First-principles data

According to r2SCAN+rVV10 with HSE06 band edges, Sc (0001) bonded to matlockite-type LaOCl (001) has an electron barrier of 0.766 eV.
At the HSE06+SOC level, the interface of Si with Si0.75Ge0.25, strained to Si0.6875Ge0.3125 (001) shows an electron barrier from the first layer into the second of 0.200 eV, a hole barrier from the first layer into the second of -0.133 eV, a calculated first layer's gap of 0.918 eV and a calculated second layer's gap of 0.985 eV. In the lab, the interface of Si with Si0.75Ge0.25 shows a conduction band offset of 0 eV (in size, film, strained, on unstrained Si (y = 0), error 60 meV, in situ x-ray photoemission). In the lab, the interface of Si0.75Ge0.25 with Si shows a valence band offset of 0.13 eV (Si0.75Ge0.25's edge is the higher).